DFT results

crystal, space group, theory, remark, total (electronic + ionic) dielectric constant
Ag4Zn2Si2Se5S3, P1, PBEsol, doubtful, 10.3
RbAlS2, "Ama2, orthorhombic", PBEsol, -, 8.7